Calculated properties

orthorhombic HfO2 (hafnium(IV) oxide) (space group No. 29), nitrogen-for-oxygen substitution, on the O site with 4 Hf neighbours at a mean 2.18 Å, net spin 1 μB at charge 0 and 0 μB at charge -1, in a metastable form at charge 0 by r2SCAN (remark: such values missed their lab check) -> reorganization energy in charge state 0, from the optimized geometry of charge state -1 0.95 eV, Huang–Rhys factor on the q = 0 potential energy surface, starting from the q = -1 structure 30, effective phonon energy at charge 0, 0/-1 configuration coordinate 25 meV, reorganization energy in charge state -1, from the optimized geometry of charge state 0 1.18 eV, Huang–Rhys factor on the q = -1 potential energy surface, starting from the q = 0 structure 36, effective phonon energy at charge -1, 0/-1 configuration coordinate 28 meV
pristine β-Si3N4(0001), Mo atom (bonded to 6 C, and to Si of the surface) of intact adsorbed Mo(CO)6, coverage 0.67 per nm² by r2SCAN ΔSCF on r2SCAN+rVV10 geometries (remark: not checked against measurements; the surface is metastable, as it has a lower form; at best metastable, as a reacted form is lower; less sure for a transition metal in a compound) -> Mo 3d5/2 BE shift from Mo bonded to 6 C in gaseous hexacarbonylmolybdenum -0.65 eV, initial-state part of the Mo 3d5/2 shift (relative to Mo bonded to 6 C in gaseous hexacarbonylmolybdenum) 0.58 eV, final-state (screening) part of the Mo 3d5/2 shift (relative to Mo bonded to 6 C in gaseous hexacarbonylmolybdenum) -1.23 eV
P21/c ZrO2 with 6.25% of the cations replaced by Sn, clamped to the polar phase's (001) plane at 0% biaxial strain, in its own lowest orientation, one quasi-random Zr30Sn2O64 cell by LDA (remark: not checked against measurements) -> smallest of the three pseudocubic lattice parameters 5.014 Å, length of the middle pseudocubic axis 5.217 Å, largest pseudocubic lattice parameter 5.233 Å
SiI2 adsorbed on the Si-terminated Mo3Si(110) surface pre-covered by 4.4 Cl nm⁻², 1.35 nm² cell by optB88-vdW//rev-vdW-DF2 (remark: the same calculation in rev-vdW-DF2 missed its lab check on clean surfaces) -> ΔE_ads (negative for stable adsorption) -2.87 eV
metal-ferroelectric-metal stack of (111)-oriented Pca2_1 Hf0.5Zr0.5O2 and Ir(111) electrodes at zero bias, 6 cation planes thick, ordered alloy, fcc Ir strained to fit the film, abrupt single-domain model, polarization counted from cubic fluorite, with 1/2 O added for each outermost cation at its top interface, at the bottom electrode by LDA on r2SCAN+rVV10 geometries (remark: the same calculation in r2SCAN+rVV10 missed its lab check; includes any change in the interface's bonding) -> change in electron Schottky barrier height on polarization reversal (P away from minus toward the electrode) -0.09 eV
extra beryllium atom in CH2-bridged organosilicate glass (SiCOH) with a CH2 bridge fraction of 0.25, Fermi level at mid-gap by DD-PBE0 on r2SCAN geometries (remark: not checked against measurements; the glass is a bond-switching model; no lower charge was tried) -> q of the most stable charge state 0.00 e
an N vacancy with added 2 H near the interface of Al2O3 on GaN(0001), 0.9 Å into the GaN from interface 2, the N face, (000-1), of GaN against Al2O3 by HSE06 (remark: one site in one model; the passivant doesn't stay bonded at the defect; the defect moves or rebonds away from this site) -> net magnetic moment (spin only) in charge state +5 0.00 Bohr magnetons
In-Ga-Zn oxide (amorphous, 1:2:1 metal atomic ratio), Ga atom (with a share of the trapped electrons; neighbours O at 1.86, 1.98 and 1.99 Å; nearest metal Zn at 2.36 Å; 3.17 Å from the defect) at interstitial H (charge -1; as a hydroxyl; nearest metals Zn at 2.2 Å, Ga at 2.2 Å, In at 2.7 Å, Zn at 2.8 Å and Ga at 3.1 Å) by r2SCAN ΔSCF (remark: not checked against measurements; a learned potential made the glass; metals trap two of the electrons, and in HSE06 such forms are almost never as stable as charge +1; without the cell's charged background, about 0.2 eV higher per unit of positive charge) -> ΔBE(Ga 2p) relative to the Ga mean in the defect-free film -0.61 eV
Ge on Si's site near the interface of SiO2 on Si0.75Ge0.25(001) strained to Si, 1.2 Å into the amorphous SiO2 from interface 1, at a site bonded to 4 O by HSE06 (remark: one site in one model) -> net magnetic moment (spin only) in charge state 0 0.00 Bohr magnetons, nearest-neighbour distance of the Ge atom (Ge–O), q = 0 1.721 Å, IAO charge of the Ge atom, charge state 0 1.70 e
clean Cu(111), reaction NMe2* + H* → HNMe2 (ligand's removal by adsorbed hydrogen; following HNMe2 → NMe2* + H*), 0.88 nm² cell by r2SCAN+rVV10 (remark: not checked against measurements) -> energy of reaction to the separated products 0.44 eV, energy change of reaction up to the adsorbed products -0.62 eV, E_des of the gaseous product 1.06 eV
AlN(10-10), with one OH on each top Al and one H on each top N, reaction O-H* + AlMe3 → O-AlMe2* + CH4 (first ligand exchange), 0.93 nm² cell by r2SCAN+rVV10 (remark: this method missed its lab check on barriers) -> activation energy E_a measured from the adsorbed state 0.65 eV, relative energy of the TS (separated reactants = 0) -0.83 eV, reverse barrier height measured from the adsorbed product state 2.23 eV
reaction Sc(acac)3* → Sc(CH3C(O)CHC(CH2)O)(acac)2* + H* on Al/Sc-terminated Al3Sc(111) precovered with 15.3 Al per nm², 2.03 nm² cell, acac: acetylacetonate by harmonic transition-state theory on r2SCAN+rVV10//rev-vdW-DF2 (remark: the same calculation in rev-vdW-DF2 missed its lab check on clean surfaces' barriers; the surface itself rearranges; the layer rearranges into a higher form than its reference, and a lower one may exist; may be too fast, as any rise to the separated fragments isn't counted) -> log10 of the reaction probability per gas-surface collision at 300 °C 0.0